We ran HSE06 on a (1-10) slab of CoC$_{8}$O$_{4}$F$_{4}$·4H$_{2}$O in P-1, triclinic (outermost layer half a layer of O, subsurface H, from the bulk band edges) and found that its ionization potential (IP) is 6.65 eV.
When the (40-1) surface of Cu2ZrTe2Se in C2/m (ending in Te over Cu and Te, from the bulk band edges) is calculated with HSE06, the ionization potential (IP) is 4.89 eV.
We ran r2SCAN on a (0001) slab of Ca$_{9}$Sn$_{3}$O$_{2}$ in P-3m1, trigonal (outermost layer Ca$_{3}$Sn, subsurface O, Ca$_{3}$Sn and O, from the bulk band edges) and found that its ionization potential (IP) is 3.68 eV.
We ran r2SCAN on a (10-11) slab of Sr$_{4}$PdO$_{6}$ in R-3c, rhombohedral (outermost layer Sr, subsurface O, from the bulk band edges) and found that its ionization potential (IP) is 4.25 eV.
We ran HSE06 on a (001) slab of AgNiF$_{3}$ in Cmcm, orthorhombic (outermost layer AgF, subsurface F, from the bulk band edges) and found that its ionization potential (IP) is 7.27 eV.
When a (100) slab of Zn$_{4}$TeSe$_{3}$ in P-43m, cubic (outermost layer half a layer of Zn, subsurface 2 Se, from the bulk band edges) is calculated with r²SCAN+rVV10, the ionization potential (IP) is 5.52 eV.
We ran r2SCAN on a (11-1) slab of M'-thulium tantalate (outermost layer O, subsurface 2 O, from the bulk band edges) (remark: 4f levels left out) and found that its ionization potential (IP) is 7.65 eV.
When a (010) slab of Ca$_{5}$Ga$_{2}$Sb$_{6}$ in Pbam, orthorhombic (outermost layer Sb, subsurface Sb and Ca, from the bulk band edges) is calculated with r²SCAN+rVV10, the ionization potential (IP) is 3.90 eV.
We ran r2SCAN on a (001) slab of orthorhombic BaF4OTi in No. 57 (terminated by a half-occupied layer of OF2 over BaTiF2, from the bulk band edges) and found that its ionization potential (IP) is 8.40 eV.
When a (100) slab of MnW$_{2}$Se$_{2}$S$_{4}$ in Pc, monoclinic (outermost layer S, subsurface W, S and S, from the bulk band edges) is calculated with r²SCAN+rVV10, the ionization potential (IP) is 4.89 eV.
We ran r²SCAN+rVV10 on the (102) surface of Cu3In3SiSe8 in P-4 (ending in Se over Cu and In2Se3, from the bulk band edges) and found that its ionization potential (IP) is 5.47 eV.
When a (001) slab of BeCdGe$_{2}$As$_{4}$ in I-4, tetragonal (outermost layer half a layer of CdGe, subsurface 2 As, from the bulk band edges) is calculated with r2SCAN, the ionization potential (IP) is 4.38 eV.
We ran r2SCAN on a (10-11) slab of Ba$_{7}$Sn(BO$_{3}$)$_{6}$ in R-3, rhombohedral (outermost layer Ba, subsurface 2 O, from the bulk band edges) and found that its ionization potential (IP) is 4.20 eV.
When a (110) slab of Cs$_{3}$YF$_{6}$ in I4/mmm, tetragonal (outermost layer half a layer of Cs, subsurface 2 F, from the bulk band edges) is calculated with HSE06, the ionization potential (IP) is 7.30 eV.
We ran HSE06 on a (010) slab of La$_{2}$Zn$_{2}$O$_{5}$ in Pnma, orthorhombic (outermost layer half a layer of O, subsurface Zn, from the bulk band edges) and found that its ionization potential (IP) is 5.15 eV.
We ran r²SCAN+U on the (10-10) surface of Zn2Mo3O8 in P63mc (ending in half a plane of O over O, from the bulk band edges) and found that its ionization potential (IP) is 6.03 eV. As measured, Zn2Mo3O8 (P63mc) has an ionisation energy of 6.3 eV (polycrystalline film, UPS).
When a (310) slab of pentafluorophenylsilver in Cmcm, orthorhombic (outermost layer F (out of C$_{2}$F$_{2}$), subsurface F (out of C$_{2}$F$_{2}$), C, CF (out of C$_{2}$F), F, C (out of C$_{2}$F), F, C$_{2}$F (out of C$_{2}$F$_{2}$), C, 2 Ag, C, C$_{2}$F (out of C$_{2}$F$_{2}$) and C, from the bulk band edges) is calculated with r²SCAN+rVV10, the ionization potential (IP) is 6.60 eV.
When a (001) slab of Cu$_{4}$TiSe$_{4}$ in I-42m, tetragonal (outermost layer half a layer of Cu, subsurface 2 Se, from the bulk band edges) is calculated with r2SCAN, the ionization potential (IP) is 4.18 eV.
When a (103) slab of tricalcium aluminate in I4/mmm, tetragonal (outermost layer 2 O, subsurface Al and Ca, from the bulk band edges) is calculated with HSE06, the ionization potential (IP) is 5.25 eV.
We ran r²SCAN+rVV10 on the (10-10) surface of HgO in P3221 (ending in O over Hg, from the bulk band edges) and found that its ionization potential (IP) is 6.61 eV.
We ran r2SCAN on a (02-21) slab of Cu$_{3}$VSeS$_{3}$ in R3m, rhombohedral (outermost layer V, subsurface 2 S, from the bulk band edges) and found that its ionization potential (IP) is 4.39 eV.
When a (001) slab of BaMg$_{2}$Se$_{3}$ in Immm, orthorhombic (outermost layer BaSe, subsurface Mg, from the bulk band edges) is calculated with r²SCAN+rVV10, the ionization potential (IP) is 4.43 eV.
When a (001) slab of Fe$_{4}$O$_{5}$ in Cmcm, orthorhombic (outermost layer Fe, subsurface O and FeO, from the bulk band edges) is calculated with HSE06, the ionization potential (IP) is 5.73 eV.
We ran HSE06 on the (110) surface of Pb2ZrTiO6 in P4mm (ending in ZrTiO4 over Pb2O2, from the bulk band edges) and found that its ionization potential (IP) is 5.65 eV.